DFT results

Task: estimate the r2SCAN+rVV10 on r2SCAN geometries result for cleavage along a (0001) plane doped with Sc at Ru sites in hexagonal Ru (space group P63/mmc, no. 194) (3.95 Sc atoms/nm² (1 per 4 primitive surface cells), charge-neutral supercell, cleaved between atomic layers 2.13 Å apart) (remark: the same calculation in r2SCAN missed its lab check).
Answer: segregation energy per Sc atom from the bulk to the relaxed fracture surface (negative for an embrittler) -1.26 eV and relative change in relaxed W_sep vs. the pure crystal -12.2 %

Task: estimate the r2SCAN+rVV10 on r2SCAN geometries result for cleavage through a sheet of Sc on Al sites in the (111) plane of Al (space group Fm-3m) (3.63 Sc per nm² or 1 per 4 primitive cells of the plane, neutral cell, cut between atomic planes 2.30 Å apart) (remark: the same calculation in r2SCAN missed its lab check).
Answer: segregation energy per Sc atom from the bulk to the relaxed fracture surface (negative for an embrittler) 0.07 eV and relative change in relaxed W_sep vs. the pure crystal 2.0 %